Calculated properties

With Tersoff (force field), we obtain for ordered Ge0.25Si0.75 (space group R3m) (at 3 GPa) a lowest optical phonon at the zone centre (negative if imaginary) of 143.6 cm⁻¹. Calculations on La2Pb (space group P6_3/mmc) with DFT (r2SCAN) yield a lowest optical phonon at the zone centre (negative if imaginary) of -73.53 cm⁻¹. Calculations on Ge2CO2 (space group I-4m2) (-2% biaxial strain in the (001) plane) with PBE+D3(BJ) yield a lowest optical phonon at the zone centre (negative if imaginary) of 162.8 cm⁻¹, a mean electronic relative permittivity of 4.789 and a long-wavelength refractive index (mean over directions) of 2.188. Calculations on 1T-titanium(IV) selenide (space group P-3m1) (at 1.5 GPa) with optB88-vdW yield a lowest optical phonon at the zone centre (negative if imaginary) of 127.5 cm⁻¹. With DFT (PBE), we obtain for titanium orthosilicate (space group Cmmm) (+1% biaxial strain in the (001) plane) (remark: doubtful) a lowest optical phonon at the zone centre (negative if imaginary) of -72.07 cm⁻¹ and a mean electronic relative permittivity of 5.781. With DFT (PBE), we obtain for cubic lanthanum aluminum oxide (space group Pm-3m) (-2% uniaxial strain along [110]) a lowest optical phonon at the zone centre (negative if imaginary) of 134.1 cm⁻¹. Calculations on ordered Zr0.5Ti0.5O2 (space group P-4m2) (at 6 GPa) with PET-MAD-S 1.6 (machine-learned potential) yield a lowest optical phonon at the zone centre (negative if imaginary) of -157.3 cm⁻¹. With DFT (PBEsol), we obtain for ordered Sc0.5In0.5N (space group R-3m) (-3.6% biaxial strain in the (0001) plane) a lowest optical phonon at the zone centre (negative if imaginary) of 142.7 cm⁻¹. Calculations on elemental gallium (space group Cmce) with SevenNet-l3i5 (machine-learned potential) yield a lowest optical phonon at the zone centre (negative if imaginary) of 49.15 cm⁻¹. Calculations on Mn3Fe3GaGe (space group P4mm) with MACE-MPA-0 (machine-learned potential) yield a lowest optical phonon at the zone centre (negative if imaginary) of 118.7 cm⁻¹. With SevenNet-0 (machine-learned potential), we obtain for KAlHf2O6 (space group P4/mmm) a lowest optical phonon at the zone centre (negative if imaginary) of -332.4 cm⁻¹. Calculations on a 2D slab of cadmium diiodide (+3% biaxial strain in its plane) with SevenNet-0 (machine-learned potential) yield a lowest optical phonon at the zone centre (negative if imaginary) of 42.91 cm⁻¹.